Computed values

Within r2SCAN+rVV10, hexagonal K5AgP2 [P6_3/mmc] is found to have an effective mass of holes in the a–b plane of 2.6 m₀ and a c-axis hole mass m_h,c of 12 m₀.